With r2SCAN+rVV10, we obtain for one Ar atom in vitreous Y2Si2O7 (at one cell's bottleneck, in a ring of 4 Y, 2 Si and 6 O atoms, centred 1.83 Å from the nearest atom of the undisturbed glass, closest contact Ar to O 2.56 Å) (remark: a learned potential made the glass; bonds of the glass change; one of the path's saddles is unconfirmed, so the barrier may be too low) a jump distance of 4.0 angstrom, a largest net atomic displacement in the glass network on barrier crossing of 1.6 angstrom, a barrier height of that single hop above the higher of its two minima, at coarser numerical settings of 0.87 eV and a single-jump E_a from the more stable side (coarser settings) of 2.36 eV.
With hybrid DFT (HSE06), we obtain for a Sc_Y center in cubic yttrium(III) oxide (ground-state configuration in each charge state) (remark: not checked against measurements) a hydrostatic strain-induced shift in formation energy for charge state q = 0 at ΔV/V = -1.5% of -111 meV, a hydrostatic strain-induced shift in formation energy for charge state q = 0 at ΔV/V = +1.5% of 106 meV, a change in defect formation energy at -2% biaxial strain in the (001) plane, most favorable orientation, charge state 0 of -150 meV, a change in defect formation energy at +2% biaxial strain in the (001) plane, most favorable orientation, charge state 0 of 144 meV, a change in defect formation energy at -1% strain under uniaxial stress along [110] for charge state 0, most favorable orientation of -39 meV and a change in defect formation energy at +1% strain under uniaxial stress along [110] for charge state 0, most favorable orientation of 20 meV.
With BEEF-vdW on rev-vdW-DF2 geometries, we obtain for an ordered monolayer of the phosphonic acid C11H25O3P (R-PO(OH)2 → RPO3H* + H*, R = undecyl, H* on a surface anion) on bare rutile TiO2(110) (remark: not checked against measurements; sensitive to the slab's thickness; a small difference, which magnifies errors; at one density or more, not every molecule is bonded to the surface; at one density or more, protons moved, so the layer isn't quite the equation's product) a ΔE per added molecule (3.49 → 5.23 molecules/nm², ΔE < 0 favorable) of -0.9 eV.
Calculations on gaseous Rh(acac)(cod) (name: (acetylacetonato)(1,5-cyclooctadiene)rhodium) with G0W0@ωB97X-D3(BJ)//ωB97X-D3(BJ) (remark: not checked against measurements) yield a binding energy of the occupied level numbered 7 from the HOMO, degenerate sets counted once of 10.4 eV, a binding energy of the occupied level numbered 8 from the HOMO, degenerate sets counted once of 11.0 eV, a binding energy of the occupied level numbered 9 from the HOMO, degenerate sets counted once of 11.1 eV, a binding energy of the occupied level numbered 10 from the HOMO, degenerate sets counted once of 11.4 eV, a binding energy of the occupied level numbered 11 from the HOMO, degenerate sets counted once of 12.1 eV and a binding energy of the occupied level numbered 12 from the HOMO, degenerate sets counted once of 12.2 eV.
Calculations on Zn2SnO4 (P4122) doped to 1.5×10²¹ cm⁻³ with Mo on the Sn sublattice (12.5% of sites) (neutral dopants on a regular lattice, r2SCAN cell of the dopant-free crystal, SOC off) with DFT (r2SCAN) (remark: not checked against measurements) yield a projection of the CBM state onto Mo of 1.6 % and a minority-minus-majority spin splitting of the conduction band minimum (CBM) of 0.017 eV.
Calculations on the reaction Cu(hfac)2(g) + 4 Al(CH3)3(g) → CuAl2(s) + 2 Al(hfac)(CH3)2(g) + 8/3 CH3CCH(g) + 20/3 H2(g) (hfac: hexafluoroacetylacetonate) with ωB97M(2) with measured sublimation enthalpies and rev-vdW-DF2's formation energy of the solid (remark: the same calculation in ωB97M-V missed its lab check) yield a Δ_rH(298 K) of 1.74 eV.
Calculations on Pr-doped tetragonal (P42/nmc) Hf0.5Zr0.5O2 with Pr on 6.25% of cation sites and compensating vacancies on 1.56% of O sites (unstressed, disorder represented by a single Hf15Zr15Pr2O63 quasirandom cell) with HSE06 on r2SCAN+rVV10 geometries (remark: not checked against measurements; the tetragonal cell is distorted, and is tetragonal only on average; 4f levels left out) yield a theoretical energy gap (counting any defect levels) of 5.6 eV.
With DFT (r2SCAN), we obtain for Be/Ge co-substituted GaN in the layered hexagonal phase, kept flat, with cation-site fractions of 4.17% and 4.17%, respectively (unstressed, disorder represented by a single Ga44Be2Ge2N48 quasirandom cell) (remark: not checked against measurements) a total energy relative to the wurtzite structure of 483.9 meV per formula unit.